Computed values

With DFT (r2SCAN), we obtain for orthorhombic CsClF2 (No. 58) a hole mass (along b) of 8.4 m_e, a hole mass (along a) of 13 m_e and a hole mass (along c) of 14 m_e.
With r2SCAN+rVV10, we obtain for triclinic C17H13FN2OS (No. 2) a hole mass (at 11° from the normal to the ac plane) of 1.8 m_e, a hole mass (at 10° from c) of 8.8 m_e and a hole mass (at 24° from a) of 20 m_e.
With DFT (r2SCAN), we obtain for trigonal lanthanum palladium iridium oxide LaPdIrO6 (No. 163) a hole mass (in the ab plane) of 8.7 m_e.
Calculations on tetragonal chromium zirconium vanadium oxide CrZrVO6 (No. 102) with r2SCAN+U yield a hole mass (in the ab plane) of 2.3 m_e and a hole mass (along c) of 8.6 m_e.
With DFT (r2SCAN), we obtain for tetragonal barium tin oxide Ba3Sn2O7 (No. 139) a hole mass (in the ab plane) of 4.4 m_e and a hole mass (along c) of 2.5 m_e.
Calculations on Sr3CoRuO6 (C2/c) with r2SCAN+U yield a hole mass (along b) of 8.9 m_e and a hole mass (at 2° from the normal to the bc plane) of 10 m_e.
With r2SCAN+rVV10, we obtain for orthorhombic C7H7CuINO (No. 19) a hole mass (along a) of 0.41 m_e and a hole mass (along b) of 40 m_e.
With r2SCAN+rVV10, we obtain for tetragonal Ba8As5I (No. 82) a hole mass (in the ab plane) of 1.3 m_e and a hole mass (along c) of 0.57 m_e.
With r2SCAN+rVV10, we obtain for orthorhombic thallium bromide TlBr2 (No. 52) a hole mass (along c) of 1.4 m_e, a hole mass (along a) of 4.9 m_e and a hole mass (along b) of 9.3 m_e.
Calculations on monoclinic CaHClF2 (No. 11) with DFT (r2SCAN) yield a hole mass (along a) of 1.1 m_e and a hole mass (along b) of 1.4 m_e.
Calculations on SiB3 (Imma) with DFT (r2SCAN) yield a hole mass (along a) of 0.36 m_e, a hole mass (along c) of 0.72 m_e and a hole mass (along b) of 5.5 m_e.
Calculations on monoclinic Co2Ag2GeO6 (No. 12) with r2SCAN+U yield a hole mass (at 5° from c) of 1.1 m_e, a hole mass (along b) of 3.5 m_e and a hole mass (at 5° from the normal to the bc plane) of 9.6 m_e.
Calculations on monoclinic C21H14N2O3 (No. 4) with r2SCAN+rVV10 yield a hole mass (along b) of 9.9 m_e.
Calculations on SrZn(SeO4)2 (R-3) with DFT (r2SCAN) yield a hole mass (in the ab plane) of 4.5 m_e and a hole mass (along c) of 12 m_e.
Calculations on rhombohedral cesium rubidium zirconium chloride Cs2RbZrCl6 (No. 166) with r2SCAN+rVV10 yield a hole mass (in the ab plane) of 8.7 m_e and a hole mass (along c) of 23 m_e.
With r2SCAN+rVV10, we obtain for monoclinic ordered PtTe0.5Se1.5 (No. 12) a hole mass (at 18° from a) of 0.48 m_e, a hole mass (at 18° from the normal to the ab plane) of 1.3 m_e and a hole mass (along b) of 1.4 m_e.
With DFT (r2SCAN), we obtain for trigonal silver zinc gallium fluoride AgZnGaF6 (No. 163) a hole mass (in the ab plane) of 6.5 m_e and a hole mass (along c) of 4.2 m_e.
Calculations on ScCrS3 (R-3) with DFT (r2SCAN) yield a hole mass (in the ab plane) of 1.4 m_e and a hole mass (along c) of 1.3 m_e.
Calculations on BaMg30NiO32 (P4/mmm) with r2SCAN+U yield a hole mass (along c) of 2.0 m_e.
With DFT (r2SCAN), we obtain for tetragonal Hf-Pt-Al-Bi compound Hf2Pt2AlBi (No. 122) a hole mass (in the ab plane) of 0.97 m_e and a hole mass (along c) of 0.98 m_e.
With r2SCAN+rVV10, we obtain for C14H11N3O2S (P-1) a hole mass (along a) of 2.0 m_e and a hole mass (normal to the ac plane) of 22 m_e.
Calculations on Ca3ZnAl4O10 (Pca21) with DFT (r2SCAN) yield a hole mass (along c) of 2.9 m_e and a hole mass (along b) of 24 m_e.
With r2SCAN+rVV10, we obtain for SrCa5Br12 (C2/m) a hole mass (normal to the ab plane) of 0.59 m_e, a hole mass (along a) of 2.3 m_e and a hole mass (along b) of 2.3 m_e.
Calculations on triclinic nickel vanadium oxide NiVO3 (No. 2) with r2SCAN+U yield a hole mass (at 22° from the normal to the bc plane) of 5.0 m_e and a hole mass (at 31° from the normal to the ac plane) of 10 m_e.